Simulation summary

* AlGa₄As₅ (I4̄, tetragonal): PBEsol hole mass (harmonic mean over directions) 0.107 m_e, shear modulus (Hill average) 42.38 GPa, Young's modulus (Hill average) 105.8 GPa, Poisson's ratio (Hill average) 0.248, Vickers hardness (empirical estimate) 6.400 GPa
* ZnMg₄S₄Se (R3m, rhombohedral): TASK hole mass (harmonic mean over directions) 0.520 m_e
* GaCu₂ScO₄ (P3̄m1, trigonal): r2SCAN (remark: doubtful) hole mass (harmonic mean over directions) 2.283 m_e
* Au₂SrBa₄S₄O₄ (Immm, orthorhombic): PBEsol (remark: doubtful) hole mass (harmonic mean over directions) 0.730 m_e
* Bi₃Mg₄Rb (P4/mmm, tetragonal): r²SCAN+D4 hole mass (harmonic mean over directions) 0.467 m_e
* MgAg2SiS4 (I-4): EV93 hole mass (harmonic mean over directions) 1.261 m_e
* Al3As2P (P3m1): WC hole mass (harmonic mean over directions) 0.275 m_e
* Sc₂Ag₂CdMgTe₆ (P1, triclinic): PBEsol (remark: doubtful) hole mass (harmonic mean over directions) 0.923 m_e
* HfTeS₄ (C2/m, monoclinic): GLLB-SC hole mass (harmonic mean over directions) 0.365 m_e
* Zr₂HfS₃Se₃ (P3m1, trigonal): LDA hole mass (harmonic mean over directions) 0.283 m_e
* PdMg₂O₄ (Cmmm, orthorhombic): SCAN+rVV10 hole mass (harmonic mean over directions) 1.893 m_e
* MgCa₂H₆ (P3̄m1, trigonal): SCAN hole mass (harmonic mean over directions) 0.420 m_e
* TaGaO₄ (Cmmm, orthorhombic): MS2 hole mass (harmonic mean over directions) 1.756 m_e
* Bi3SbTe4I4 (P3m1): HSE06+D3(BJ) hole mass (harmonic mean over directions) 0.825 m_e, shear modulus (Hill average) 16.21 GPa, Young's modulus (Hill average) 40.52 GPa, elastic constant C11 58.20 GPa, elastic constant C12 15.30 GPa, elastic constant C13 15.84 GPa
* Y₂MgSiO₆ (I4/m, tetragonal): PBEsol (remark: doubtful) hole mass (harmonic mean over directions) 2.074 m_e
* SnCdBaO₄ (Pmc2₁, orthorhombic): HSE06 hole mass (harmonic mean over directions) 3.343 m_e
* Sr2GaO3H (I4mm): r²SCAN+D3(BJ) hole mass (harmonic mean over directions) 1.330 m_e
* MoKLiO₄ (I4̄, tetragonal): LDA (remark: doubtful) hole mass (harmonic mean over directions) 4.989 m_e
* AgCuLa₂Ca₂P₄ (Cm, monoclinic): r²SCAN+rVV10 hole mass (harmonic mean over directions) 0.378 m_e
* Sn₂Lu₂O₇ (C2/m, monoclinic): SCAN+rVV10 hole mass (harmonic mean over directions) 1.986 m_e
* CdKCsO₂ (C2/m, monoclinic): WC (remark: doubtful) hole mass (harmonic mean over directions) 2.044 m_e
* HgMg₄S₅ (R3m, rhombohedral): r2SCAN hole mass (harmonic mean over directions) 0.526 m_e
* Sr2Sb2O2S3 (C2/m): PBEsol+D3(BJ) hole mass (harmonic mean over directions) 0.637 m_e
* AlAgTe₂ (P4̄m2, tetragonal): WC+SOC hole mass (harmonic mean over directions) 0.110 m_e